{"compound": "Cd2ZnSeTe2", "space_group": "Cmc21", "method": "PET-MAD-S 1.6+D3(BJ) (machine-learned potential)", "bulk modulus [GPa]": 46}
{"compound": "Ti₃Pt₂NiAl₃", "space_group": "P6̄2m", "method": "HSE06", "bulk modulus [GPa]": 172}
{"compound": "GaSeS", "space_group": "P1", "method": "r2SCAN", "bulk modulus [GPa]": 26}
{"compound": "Mg₈SiGe₃", "space_group": "Pm3̄m", "method": "vdW-DF", "bulk modulus [GPa]": 51}
{"compound": "CaRuB", "space_group": "P4/nmm", "method": "HSE06", "remark": "doubtful", "bulk modulus [GPa]": 45}
{"compound": "V₂Ru₂Ga", "space_group": "Cmcm", "method": "PBEsol", "bulk modulus [GPa]": 245}
{"compound": "RbCuH₂", "space_group": "Fd3̄m", "method": "PBEsol", "bulk modulus [GPa]": 41}
{"compound": "ZrNbAlC", "space_group": "P-6m2", "method": "PBEsol", "bulk modulus [GPa]": 160}